1. Ni15Mn4Zr [P4/mmm, no. 123]: DFT (r2SCAN) shear modulus 95 GPa, Young's modulus 244 GPa
2. ordered Hf0.5Zr0.5O2 [Cmmm, no. 65]: DFT (r2SCAN) (remark: without LO-TO splitting) highest zone-center phonon 790 cm⁻¹
3. ordered Sc0.25Al0.75N [Amm2, no. 38]: hybrid DFT (HSE06) calculated band gap 4.2 eV
4. AlVTa2Hf2C4 [P63/mmc, no. 194], face: (0 0 1): DFT (r2SCAN) surface energy of the lowest termination of (001) 1.63 J/m², work function of the lowest termination of (001) 4.03 eV
5. CrMg7Ag24F48 [P-1, no. 2]: DFT (r2SCAN) formation energy -2.0 eV per atom
6. wurtzite SiC, start: r²SCAN, carriers: holes: G₀W₀@r2SCAN, with spin-orbit coupling where it matters, averaged at 300 K, over all directions mean hole mass by G0W0 1.17 mₑ; vs experimental value: SiC (6H, P63mc): hole mass = 1 m_e (single overall value)
7. ZrTi5C3 [C2/m]: DFT-PBEsol bulk modulus 187 GPa
8. CrTlO3 [Pnma, no. 62], start: r²SCAN+U: spin-polarised G₀W₀@r2SCAN+U margin from the conduction edge up to the lowest empty d level by G0W0 from r2SCAN+U 2.48 eV
9. In3MgSc5 [P63/mcm, no. 193]: DFT (r2SCAN) formation energy -0.5 eV per atom
10. Mo2ThGe2C [P4/mmm, no. 123]: DFT (r2SCAN) density 9.69 g/cm³, energy above competing phases -35 meV/atom, cohesive energy 5.88 eV/atom, states at Fermi level 0.44 per eV per atom
11. Ba(AsF6)(BF4) [Pnma], (210) surface: DFT (r2SCAN) (remark: perhaps lowered by a distortion) surface energy 0.3 J/m²
12. Ba3O6S [Cmc21, no. 36]: DFT (r2SCAN) volume 20 Å³ per atom